When a Cu_Y center in bixbyite yttrium oxide (6-coordinate Y site, mean Y–O bond length 2.28 Å, spin-only moments 2 μB (charge +2) and 1 μB (charge +1)) is calculated with HISS (remark: the same atoms are lower as another defect; such values missed their lab check), the 0 K emission peak width (FWHM) for capture of a CBM electron by the +2 charge state is 0.55 eV.
When a Bi_Ga center in zinc-blende gallium arsenide (No. 216) (spin state with total moment 0 μB for defect charge +2 and 1 μB for defect charge +1) is calculated with DFT-r2SCAN (remark: such values missed their lab check), the 0 K emission peak width (FWHM) for capture of a CBM electron by the +2 charge state is 0.12 eV.
When a Sb_Si center in sinoite (disilicon dinitride oxide) (spin state with total moment 0 μB for defect charge +1 and 1 μB for defect charge 0) is calculated with HISS (remark: such values missed their lab check), the 0 K emission peak width (FWHM) for capture of a CBM electron by the +1 charge state is 0.52 eV and the PL band width W(0 K) for hole capture by the 0 state is 0.64 eV.
When a vacancy of Ge next to a vacancy of Ge in zinc-blende SiGe (F-43m) (an ordered alloy, net spin 0 μB at charge 0 and 1 μB at charge -1) is calculated with DFT-HSE06 (remark: the same atoms are lower as another defect; the spin is unsure; may be a broken-symmetry spin state; such values missed their lab check), the 0 K emission peak width (FWHM) for capture of a CBM electron by the 0 charge state is 0.13 eV and the PL band width W(0 K) for hole capture by the -1 state is 0.08 eV.
When an Al_Sn center in rutile tin dioxide (spin state with total moment 2 μB for defect charge +1 and 1 μB for defect charge 0) is calculated with HISS (remark: such values missed their lab check), the 0 K emission peak width (FWHM) for capture of a CBM electron by the +1 charge state is 0.54 eV.
When a N_O center in tetragonal germanium dioxide (total spin moment of 1 μB in the +2 charge state and 0 μB in the +1 charge state, with a metastable structure in the +2 charge state) is calculated with HISS (remark: one charge is never the lowest (negative U); such values missed their lab check), the 0 K emission peak width (FWHM) for capture of a CBM electron by the +2 charge state is 0.64 eV.
When Cr on Ti's site in anatase TiO2 (I41/amd) (net spin 2 μB at charge +2 and 1 μB at charge +1) is calculated with HISS (remark: the same atoms are lower as another defect; the spin is unsure; such values missed their lab check), the 0 K emission peak width (FWHM) for capture of a CBM electron by the +2 charge state is 0.64 eV.
We ran DFT-HSE06 on an As_Zr center in m-zirconia (spin state with total moment 1 μB for defect charge 0 and 0 μB for defect charge -1) (remark: one charge is never the lowest (negative U); such values missed their lab check) and found that its 0 K emission peak width (FWHM) for capture of a CBM electron by the 0 charge state is 0.62 eV.
When the Ga_Ge–S_Ge complex in diamond-cubic germanium (spin state with total moment 0 μB for defect charge +1 and 1 μB for defect charge 0) is calculated with HISS (remark: such values missed their lab check), the 0 K emission peak width (FWHM) for capture of a CBM electron by the +1 charge state is 0.05 eV and the PL band width W(0 K) for hole capture by the 0 state is 0.06 eV.
When W on Hf's site next to a vacancy of O in monoclinic HfO2 (P21/c) (on the O site with 3 Hf neighbours at a mean 2.08 Å, net spin 1 μB at charge +3 and 2 μB at charge +2) is calculated with DFT-r2SCAN (remark: the spin is unsure; the pair isn't bound at some charges; such values missed their lab check), the 0 K emission peak width (FWHM) for capture of a CBM electron by the +3 charge state is 0.50 eV.
When Be on Si's site next to Cl on C's site in 4H-SiC (P63mc) (on the hexagonal site of C and the quasi-cubic site of Si, net spin 0 μB at charge +1 and 1 μB at charge 0, in a metastable form at charge +1) is calculated with DFT-HSE06 (remark: depends on the cell's size; such values missed their lab check), the PL band width W(0 K) for hole capture by the 0 state is 0.48 eV.
When a V_Al center in rhombohedral perovskite lanthanum aluminate (spin state with total moment 1 μB for defect charge -2 and 0 μB for defect charge -3) is calculated with DFT-HSE06 (remark: one charge is never the lowest (negative U); such values missed their lab check), the 0 K emission peak width (FWHM) for capture of a CBM electron by the -2 charge state is 0.59 eV.
When Sb on Hf's site in HfZrO4 (Pc) (net spin 1 μB at charge -2 and 0 μB at charge -3, in a metastable form at charge -3) is calculated with DFT-HSE06 (remark: one charge is never the lowest (negative U); the same atoms are lower as another defect; the host also self-traps holes; such values missed their lab check), the PL band width W(0 K) for hole capture by the -3 state is 0.44 eV.
We ran HISS on the F_O–V_Ga complex in β-gallium oxide (Ga site with 4 O neighbours at a mean 1.84 Å and O site with 3 Ga neighbours at a mean 1.91 Å, magnetic moment 1 μ_B at q = -1 and 0 μ_B at q = -2, metastable configuration at q = -2) (remark: such values missed their lab check) and found that its 0 K emission peak width (FWHM) for capture of a CBM electron by the -1 charge state is 0.60 eV.
When the Mg_Al–V_O complex in α-alumina (spin state with total moment 1 μB for defect charge 0 and 0 μB for defect charge -1) is calculated with DFT-HSE06 (remark: such values missed their lab check), the 0 K emission peak width (FWHM) for capture of a CBM electron by the 0 charge state is 0.77 eV and the PL band width W(0 K) for hole capture by the -1 state is 0.80 eV.
We ran DFT-HSE06 on the B_Si–Se_Si complex in c-silicon (spin state with total moment 0 μB for defect charge +1 and 1 μB for defect charge 0) (remark: such values missed their lab check) and found that its 0 K emission peak width (FWHM) for capture of a CBM electron by the +1 charge state is 0.07 eV and its PL band width W(0 K) for hole capture by the 0 state is 0.08 eV.
When the V_Si–H_i complex in beta-silicon nitride (spin state with total moment 1 μB for defect charge 0 and 0 μB for defect charge -1) is calculated with DD-r2SCAN (remark: such values missed their lab check), the 0 K emission peak width (FWHM) for capture of a CBM electron by the 0 charge state is 0.69 eV and the PL band width W(0 K) for hole capture by the -1 state is 0.63 eV.
We ran DD-r2SCAN on a Mn_Hf center in zircon-type hafnium silicate (spin state with total moment 3 μB for defect charge 0 and 4 μB for defect charge -1) (remark: such values missed their lab check) and found that its 0 K emission peak width (FWHM) for capture of a CBM electron by the 0 charge state is 0.67 eV.
When a Sn_P center in 3C-gallium phosphide (spin state with total moment 1 μB for defect charge 0 and 0 μB for defect charge -1) is calculated with DFT-HSE06 (remark: such values missed their lab check), the 0 K emission peak width (FWHM) for capture of a CBM electron by the 0 charge state is 0.20 eV and the PL band width W(0 K) for hole capture by the -1 state is 0.15 eV.
We ran DFT-HSE06 on Au on Zn's site in zinc-blende ZnS (F-43m) (net spin 1 μB at charge 0 and 0 μB at charge -1) (remark: such values missed their lab check) and found that its 0 K emission peak width (FWHM) for capture of a CBM electron by the 0 charge state is 0.18 eV and its PL band width W(0 K) for hole capture by the -1 state is 0.17 eV.
We ran DD-r2SCAN on a Tc dopant on a Zn site in B4 zinc monoxide (spin magnetic moments of 2 and 1 μB in charge states +3 and +2, respectively) (remark: the spin is unsure; such values missed their lab check) and found that its 0 K emission peak width (FWHM) for capture of a CBM electron by the +3 charge state is 0.48 eV and its PL band width W(0 K) for hole capture by the +2 state is 0.45 eV.
We ran DD-r2SCAN on Te on O's site in bixbyite In2O3 (Ia-3) (net spin 1 μB at charge +1 and 0 μB at charge 0) (remark: one charge is never the lowest (negative U); the host also self-traps holes; such values missed their lab check) and found that its PL band width W(0 K) for hole capture by the 0 state is 0.37 eV.
We ran DFT-HSE06 on Ag on Al's site in wurtzite AlN (P63mc) (net spin 1 μB at charge -1 and 0 μB at charge -2) (remark: such values missed their lab check) and found that its 0 K emission peak width (FWHM) for capture of a CBM electron by the -1 charge state is 0.46 eV.
We ran HISS on an In_i center in zinc-blende indium phosphide (No. 216) (spin state with total moment 1 μB for defect charge +2 and 0 μB for defect charge +1) (remark: such values missed their lab check) and found that its 0 K emission peak width (FWHM) for capture of a CBM electron by the +2 charge state is 0.16 eV and its PL band width W(0 K) for hole capture by the +1 state is 0.19 eV.